formula	space group	measured	theory	result
NbPt₂	I4/mmm	-	PET-OMat-S (machine-learned potential)	shear modulus (VRH average) 67.25 GPa; VRH-averaged elastic modulus E 183.6 GPa; single-crystal elastic constant C11 266.4 GPa; single-crystal elastic constant C12 239.9 GPa; single-crystal elastic constant C13 153.8 GPa; single-crystal elastic constant C33 414.2 GPa
Ca₄HgO₅	I4/m	-	DFT (PBEsol)	shear modulus (VRH average) 60.25 GPa; VRH-averaged elastic modulus E 154.2 GPa; single-crystal elastic constant C11 188.5 GPa; single-crystal elastic constant C12 85.62 GPa; single-crystal elastic constant C13 72.81 GPa
LaCuAlSi₂	I4̄m2	-	MACE-MPA-0 (machine-learned potential)	shear modulus (VRH average) 45.36 GPa; VRH-averaged elastic modulus E 116.7 GPa; single-crystal elastic constant C11 153.9 GPa; single-crystal elastic constant C12 61.47 GPa; single-crystal elastic constant C13 65.19 GPa; single-crystal elastic constant C33 130.5 GPa
MgBeZn2Se4	P3m1	-	SevenNet-0 (machine-learned potential)	shear modulus (VRH average) 23.41 GPa; VRH-averaged elastic modulus E 62.01 GPa; single-crystal elastic constant C11 88.96 GPa; single-crystal elastic constant C12 46.08 GPa; single-crystal elastic constant C13 37.02 GPa; single-crystal elastic constant C33 112.5 GPa
Ag₂TlBiI₄Br₂	P1	-	DFT (PBEsol)	shear modulus (VRH average) 4.13 GPa; VRH-averaged elastic modulus E 11.37 GPa; νH 0.375; polycrystalline longitudinal sound velocity 1.879 km/s; polycrystalline shear wave velocity 0.840 km/s
Al₃RhGa₂	Immm	-	MACE-MPA-0 (machine-learned potential)	shear modulus (VRH average) 33.20 GPa; VRH-averaged elastic modulus E 88.49 GPa; νH 0.333; polycrystalline longitudinal sound velocity 4.903 km/s; polycrystalline shear wave velocity 2.456 km/s; θD from elastic constants 323.8 K
BAl₃P₂Sb₂	Cm	-	PET-OMat-S (machine-learned potential)	shear modulus (VRH average) 36.68 GPa; VRH-averaged elastic modulus E 93.57 GPa; νH 0.276; HV (empirical estimate) 5.539 GPa; polycrystalline longitudinal sound velocity 5.666 km/s; polycrystalline shear wave velocity 3.154 km/s
hcp Pd	P6₃/mmc	Pd (Fm-3m): shear modulus = 43 GPa (polycrystal, coarse-grained, fully dense), Young's modulus = 117 GPa (99.5% purity)	PET-OMAD-S (machine-learned potential)	shear modulus (VRH average) 34.23 GPa; VRH-averaged elastic modulus E 97.03 GPa; single-crystal elastic constant C11 254.2 GPa; single-crystal elastic constant C12 202.8 GPa; single-crystal elastic constant C13 141.1 GPa; single-crystal elastic constant C33 285.2 GPa
Sc5P4As	Immm	-	SevenNet-l3i5 (machine-learned potential)	shear modulus (VRH average) 34.39 GPa; VRH-averaged elastic modulus E 91.76 GPa; highest zone-center phonon frequency of the computed cell 287.5 cm⁻¹; νH 0.334; polycrystalline longitudinal sound velocity 6.136 km/s; polycrystalline shear wave velocity 3.063 km/s
keutschite (AgCu₂AsS₄)	-	-	PET-OMAD-S (machine-learned potential)	shear modulus (VRH average) 22.53 GPa; VRH-averaged elastic modulus E 61.50 GPa; single-crystal elastic constant C11 97.79 GPa; single-crystal elastic constant C12 72.49 GPa; single-crystal elastic constant C13 64.55 GPa; single-crystal elastic constant C33 86.89 GPa
MgK₂ZnF₆	Fm3̄m	-	DFT (PBEsol)	shear modulus (VRH average) 40.46 GPa; VRH-averaged elastic modulus E 103.0 GPa; single-crystal elastic constant C11 133.2 GPa; single-crystal elastic constant C12 46.84 GPa; single-crystal elastic constant C44 38.75 GPa
As₂TeSeCl₂	P1̄	-	PET-OMat-S+D3(BJ) (machine-learned potential)	shear modulus (VRH average) 10.41 GPa; VRH-averaged elastic modulus E 27.17 GPa; highest zone-center phonon frequency of the computed cell 256.6 cm⁻¹; νH 0.305
Ag2Mg2In2TeSe5	P1	-	DFT (PBEsol)	shear modulus (VRH average) 13.29 GPa; VRH-averaged elastic modulus E 36.53 GPa; νH 0.374; polycrystalline longitudinal sound velocity 3.627 km/s; polycrystalline shear wave velocity 1.624 km/s
NaGaS₂	I4̄2d	-	PET-MAD-S 1.6 (machine-learned potential)	shear modulus (VRH average) 10.59 GPa; VRH-averaged elastic modulus E 28.95 GPa; single-crystal elastic constant C11 79.69 GPa; single-crystal elastic constant C12 28.61 GPa; single-crystal elastic constant C13 32.27 GPa; single-crystal elastic constant C33 30.80 GPa
Ba₂Zn₃Ag	R3̄m	-	SevenNet-l3i5 (machine-learned potential)	shear modulus (VRH average) 10.39 GPa; VRH-averaged elastic modulus E 28.19 GPa; single-crystal elastic constant C11 44.92 GPa; single-crystal elastic constant C12 27.97 GPa; single-crystal elastic constant C13 26.92 GPa; single-crystal elastic constant C33 42.50 GPa
Pt₂Rh₃Au₄	Fmm2	-	PET-OMat-S (machine-learned potential)	shear modulus (VRH average) 47.77 GPa; VRH-averaged elastic modulus E 131.6 GPa; highest zone-center phonon frequency of the computed cell 174.5 cm⁻¹; formation energy referenced to the I4/mmm phases of Pt₅Au₄ and Rh₅Au₄ -0.023 meV per atom; νH 0.378; polycrystalline longitudinal sound velocity 3.777 km/s
Sc₅InN₆	P3̄m1	-	DFT (PBEsol)	shear modulus (VRH average) 143.1 GPa; VRH-averaged elastic modulus E 349.2 GPa; single-crystal elastic constant C11 418.9 GPa; single-crystal elastic constant C12 108.4 GPa; single-crystal elastic constant C13 101.2 GPa
ordered ZnSe₀.₅Te₀.₅	Pmn2₁	-	Stillinger-Weber (force field)	shear modulus (VRH average) 31.04 GPa; VRH-averaged elastic modulus E 81.60 GPa; νH 0.315; polycrystalline longitudinal sound velocity 4.577 km/s; polycrystalline shear wave velocity 2.381 km/s; θD from elastic constants 269.2 K
Fr₂Li₃IBr₄	Cm	-	PET-MAD-S 1.6+D3(BJ) (machine-learned potential)	shear modulus (VRH average) 8.08 GPa; VRH-averaged elastic modulus E 20.88 GPa; highest zone-center phonon frequency of the computed cell 333.1 cm⁻¹; formation energy referenced to the C2/m phases of Fr₂Li₃I₅ and Fr₂Li₃Br₅ 2.009 meV per atom; νH 0.293; polycrystalline longitudinal sound velocity 2.442 km/s
KLiSe	P4/nmm	-	DFT (PBEsol)	shear modulus (VRH average) 16.33 GPa; VRH-averaged elastic modulus E 40.67 GPa; single-crystal elastic constant C11 53.87 GPa; single-crystal elastic constant C12 9.93 GPa; single-crystal elastic constant C13 18.08 GPa
InAlSe₃	R3c	-	DFT (PBEsol)	shear modulus (VRH average) 28.49 GPa; VRH-averaged elastic modulus E 75.32 GPa; single-crystal elastic constant C11 119.0 GPa; single-crystal elastic constant C12 59.34 GPa; single-crystal elastic constant C13 42.75 GPa
LaPtBiO₆	P312	-	MACE-MPA-0 (machine-learned potential)	shear modulus (VRH average) 36.64 GPa; VRH-averaged elastic modulus E 99.42 GPa; single-crystal elastic constant C11 183.5 GPa; single-crystal elastic constant C12 108.3 GPa; single-crystal elastic constant C13 86.88 GPa; single-crystal elastic constant C33 133.5 GPa
Ag₂CdGeS₃Se	Cm	-	DFT (PBEsol)	shear modulus (VRH average) 16.89 GPa; VRH-averaged elastic modulus E 46.42 GPa; νH 0.374; polycrystalline longitudinal sound velocity 4.024 km/s; polycrystalline shear wave velocity 1.804 km/s
Ca2AuN	R-3m	-	DFT (PBEsol)	shear modulus (VRH average) 32.05 GPa; VRH-averaged elastic modulus E 81.95 GPa; single-crystal elastic constant C11 106.5 GPa; single-crystal elastic constant C12 36.30 GPa; single-crystal elastic constant C13 39.84 GPa